When wurtzite AlN with 25% Zn and 25% Hf on the cation sublattice (cell relaxed to zero stress, single Al24Zn12Hf12N48 SQS, lowest-energy polarization inversion path found with no imposed uniformity, 48 f.u.) is calculated with HSE06 on r2SCAN+rVV10 geometries, the calculated band gap Eg (at the transition state) is 2.76 eV. We ran HISS + transition-state theory with a kT/h prefactor on a Si dangling bond (backed by two Si and one Ge, a centre of the Pb family) near the interface of SiO2/Si0.75Ge0.25(001) interface with the Si0.75Ge0.25 strained to Si (0.9 Å into the Si0.75Ge0.25 from interface 1, total charge 0, reaction: Si-H → bare Si + H on a nearby anion) (remark: one path at one site in one model; the same calculation in HSE06 missed its lab check) and found that its log10(k_forward [s⁻¹]), ZPE included, at 125 °C is -15.1 and its log10(k_forward [s⁻¹]), ZPE included, at 400 °C is -3.4. When the gas-phase dissociation TiCp2 → TiCp + Cp is calculated with PBE0-D3(BJ)//ωB97X-D3(BJ) (remark: not checked against measurements; a ground state's spin is unsure), the ΔE_diss(0 K) is 4.73 eV. We ran HSE06 on NH on S's site in free-standing monolayer 1T-SnS2 (remark: not checked against measurements) and found that its formation energy when neutral (from N2 gas, H2 gas and α-S) is 0.45 eV. When the reaction O-H* + Hf(OiPr)4 → O-Hf(OiPr)3* + iPrOH (Hf(OiPr)4 = tetraisopropoxohafnium) on amorphous TiO2 with 4.1 OH per 100 Å² of surface (A = 1.46 nm², P = 10 Pa) is calculated with transition-state theory on HSE06-D3(BJ)//r2SCAN+rVV10 (remark: r2SCAN+rVV10 missed its lab check on sticking probabilities; no saddle was found; one patch of a glass that a learned potential made; the path is probably at a poor site), the log10 of the probability of reaction per gas-surface collision at 250 °C is 0.0. We ran r2SCAN molecular dynamics on one impact of a neutral 25 eV Ar atom on monolayer of MoS2 (incident along the normal, on a line that passes 1.44 Å from S at the top and 1.89 Å from S at the top, slab at 0 K, depths below the host's highest atom, negative above it) (remark: one trajectory, not a mean) and found that its ΔPE at 682.7 fs is 7.07 eV. We ran PBEsol on a cluster of 3 Mo atoms on the bare RuAl(110) surface (minimum-energy piled-up or vertical arrangement) and found that its shortest Mo-Mo distance in the cluster is 2.20 Å, its distance to the nearest surface Ru atom is 2.40 Å, its total Bader charge of the cluster is 0.23 e, its net Hirshfeld spin moment of the cluster is 0.0 μB and its binding energy of the cluster to the surface, relative to the free cluster in the same frozen geometry (positive if bound) is 8.41 eV. When the etch step (*Ge)3GeCl + H(g) → (*Ge)2GeHCl + *Ge• (H• breaking the Ge-Ge back bond) on Ge(111) covered by 1 ML Cl (one per top Ge atom) (1.25 nm² supercell) is calculated with HSE06-D3(BJ)//r2SCAN+rVV10 (remark: this method missed its lab check on barriers; its electronic state is in doubt; semilocal DFT tends to lower or remove radicals' barriers; the saddle may be that of another motion), the reverse reaction barrier is 0.77 eV. When one Ir atom on a free-standing InSe monolayer missing one Se atom from its upper face (at the first-order saddle point of the penetration path) is calculated with r2SCAN+rVV10, the height relative to the layer mid-plane (negative below) is -1.66 Å, the electrons lost by Ir according to Bader charge analysis is -0.38 e, the Hirshfeld-partitioned spin magnetization on Ir is 0.48 μB, the M_tot is 1 μB, the shortest Ir–Se interatomic distance is 2.48 Å and the shortest Ir–In interatomic distance is 2.52 Å. We ran r²SCAN on P substituting for Ir at the Σ3 (112)[1-10] symmetric tilt grain boundary in IrAl with the CsCl structure (Ir-site substitution, d = 1.4 Å from the GB plane, GB area per solute 0.88 nm²) (remark: not checked against measurements) and found that its segregation energy relative to a substitutional site in bulk IrAl (negative = favorable segregation) is -1.06 eV. We ran r2SCAN ΔSCF on a Zn atom (neighbours O at 1.99, 2.03, 2.06, 2.12 and 2.18 Å; nearest metal Ga at 2.90 Å) in amorphous In-Ga-Zn-O (In:Ga:Zn = 2:1:2) (quenched structure 1, no defects) (remark: not checked against measurements; a learned potential made the glass) and found that its Zn 2p XPS binding energy shift vs. the mean over Zn atoms in the defect-free film is -0.23 eV. When the reaction Ni(CH2CHCH2)Cp(g) + 3 SiH2I2(g) → NiSi2(s) + CpH(g) + CH3CHCH2(g) + SiI2(g) + 4 HI(g) is calculated with ωB97M(2) with measured sublimation enthalpies and rev-vdW-DF2's formation energy of the solid (remark: the same calculation in ωB97M-V missed its lab check), the ΔH_rxn(298 K) is 3.08 eV. When the reaction CH3NC(CH2)NCH2* + O* → CH3NC(CH2)NCH* + OH* on the Ru(10-11) surface is calculated with harmonic transition-state theory on optB88-vdW//rev-vdW-DF2 (remark: the same calculation in rev-vdW-DF2 missed its lab check on barriers), the log10(kf/s⁻¹) at 200 °C, per site at unit coverages is -1.3, the log10(kf/s⁻¹) at 300 °C, per site at unit coverages is 1.3, the log10(kf/s⁻¹) at 400 °C, per site at unit coverages is 3.1 and the log₁₀(k_−1/s⁻¹), reverse step, per site with θ = 1 for each reacting adsorbate, T = 300 °C is 4.0. When the second transition state in the aqueous cleavage of the Si-O bond of SiF3-OSi(OH)3 (a cluster model of SiO2) by OH⁻ with N(CH3)4⁺ (3 further explicit waters, etchant at 1 mol/L, its parts already together, associative path; at this point: Si-O forms) is calculated with B3LYP-D4/C-PCM, the r(Si–O_leaving) is 1.696 Å, the abs(ν_imag) is 82 1/cm, the internuclear distance of the nascent Si–O bond is 3.011 Å and the angle between the forming bond and the leaving-group bond is 83 degrees. When the etch step HBr(g) → Br (on 1 Zr) + H (on 1 O) (HBr splitting its H-Br bond, starting over Zr and O) on pristine monoclinic ZrO2(-111) (1.33 nm² supercell) is calculated with RPBE//r2SCAN+rVV10 (remark: not checked against measurements), the ΔE from the separated reactants to the product is -1.24 eV. We ran ωB97M-V//ωB97X-D3(BJ) on the gas-phase ion-pair formation e⁻ + Ni(EtCp)(OH) → Ni(OH)⁺ + EtCp⁻ + e⁻ (remark: not checked against measurements) and found that its thermochemical threshold Eth(0 K) is 10.09 eV. When the gas-phase dissociative electron attachment e⁻ + BCl2(SMe) → BCl2⁻ + SMe is calculated with r2SCAN-D4//ωB97X-D3(BJ) (remark: not checked against measurements), the thermochemical threshold Eth(0 K) is 3.13 eV. When an O atom (bonded to 1 In and 3 Zn; 2.94 Å from the defect) at an O vacancy holding one H (charge -1; as H on metal; the missing O was bonded to 2 In and 2 Zn; nearest metals Zn at 1.8 Å, In at 2.0 Å, Zn at 2.3 Å, In at 2.7 Å and In at 3.7 Å) in amorphous In-Ga-Zn-O (In:Ga:Zn = 5:1:6) is calculated with LAK on r2SCAN geometries (remark: such values missed their lab check; a learned potential made the glass; it may ionize in a larger cell; metals trap two of the electrons, and in HSE06 such forms are almost never as stable as charge +1), the C_Q (e²qQ/h) of ¹⁷O is -1.91 MHz. When an isolated neutral Cr–Hg atom pair (lowest state found, φ defined by V(r) = (Z_1Z_2e²/4πε_0r)φ(r)) is calculated with scalar-relativistic r2SCAN (remark: not checked against measurements), the screening function at an interatomic distance of 0.3 Å is 0.115, the screening function at an interatomic distance of 0.35 Å is 0.0893, the screening function at an interatomic distance of 0.4 Å is 0.0695, the screening function at an interatomic distance of 0.45 Å is 0.0551, the screening function at an interatomic distance of 0.5 Å is 0.0443 and the screening function at an interatomic distance of 0.6 Å is 0.0292. When monoclinic P21/c HfO2 with 3.12% cation-site Ca doping and 1.56% of O sites vacant for charge compensation (polar-phase (111) in-plane lattice, ε∥ = +2%, this phase in its lowest-energy epitaxial orientation, single quasirandom Hf31CaO63 supercell) is calculated with PBEsol (remark: not checked against measurements), the shortest edge length of the pseudo-cubic unit cell is 4.938 Å, the middle pseudocubic lattice parameter is 5.105 Å and the largest pseudocubic lattice parameter is 5.307 Å. When a 5-layer stack of BN in Ab Bc Ab Ba Ab stacking (sites labeled bottom to top, uppercase for anions and lowercase for cations) is calculated with r2SCAN+rVV10 (remark: not checked against measurements), the VBM relative to the vacuum level above (at 0.93 of the way from Γ to K) is -6.091 eV, the layer-resolved VBM weight (layer 1, numbered bottom to top) is 1 %, the layer-resolved VBM weight (layer 2, numbered bottom to top) is 2 %, the layer-resolved VBM weight (layer 3, numbered bottom to top) is 21 %, the layer-resolved VBM weight (layer 4, numbered bottom to top) is 43 % and the layer-resolved VBM weight (layer 5, numbered bottom to top) is 33 %. When a Cl atom (bonded to Si) of intact adsorbed SiCl4 on adsorbate-free Mo(110) (surface coverage 0.89 nm⁻²) is calculated with r2SCAN ΔSCF on r2SCAN+rVV10 geometries (remark: not checked against measurements; at best metastable, as a reacted form is lower), the initial-state term of ΔEB(Cl 2p3/2) relative to Cl attached to Si in SiCl4 gas, after adding the work function Φ of the adsorbate-free surface is 1.19 eV. When silicon solute at the Σ11[1-10](113) symmetrical tilt grain boundary in face-centered cubic rhodium (areal solute density 1/0.84 nm⁻²) is calculated with r²SCAN (remark: only its sign was checked against measurements), the ΔW_sep per solute atom (Rice-Wang), solute at the most stable site of either fracture surface, negative for embrittlement is -0.55 eV and the segregation-induced change in ideal work of fracture per unit area, solute at its most stable site on either fracture surface is -0.11 J m-2. We ran HSE06 on the self-trapped-hole peroxide state (q = +2) in amorphous In2O3 (on atoms within a few Å of an O site at the VBM, initial O–In bond lengths 2.06, 2.12 and 2.35 Å, EF at the CBM, relative to the pristine film) (remark: a learned potential made the glass; not checked against measurements, and a related check on crystals missed; one site in one model) and found that its energy required to form the defect in charge state +2 is 1.48 eV.